The reaction Ru(tmm)(CO)3 → Ru(tmm)(CO)2* + CO* (Ru(tmm)(CO)3 = tricarbonyl(trimethylenemethane)ruthenium) at a full inhibitor layer of isopropanol (bound by iPrOH → C3H7O* + ½ H2; 3.8 per nm²), less one molecule per cell, on bare Ru(0001) (1.57 nm² cell) was studied in optB88-vdW//r2SCAN+rVV10 (remark: not checked against measurements; an unconfirmed saddle; the inhibitors move aside, over an unknown barrier), where its transition-state energy relative to the separated reactants equals -2.27 eV, its energy barrier with respect to the adsorbed state equals 0.21 eV and its ΔETS, inhibited minus uninhibited surface, each at its best site equals 0.88 eV.

Within r2SCAN, an As dangling bond (backed by one Al, one Ga and one In) near the interface of Al2O3 on As-terminated In0.5Ga0.5As(001) (1.1 Å into the In0.5Ga0.5As from interface 1, the upper As-terminated (001) face of In0.5Ga0.5As against Al2O3, total charge +1, reaction: As-H + H on an anion → bare As + H2) (remark: one path at one site in one model; the bonds that change differ from those named; only H's modes are counted; not checked against measurements) is found to have a zero-point energy correction to the forward activation energy, with hydrogen of -0.118 eV, a zero-point correction to the forward migration or reaction barrier for ²H of -0.084 eV, a ZPE(transition state) − ZPE(final state) for hydrogen of -0.048 eV, a ΔZPE‡_rev (D) of -0.034 eV, a ZPE correction to the reaction energy (H) of -0.070 eV and a difference in zero-point energy between products and reactants, with deuterium of -0.050 eV.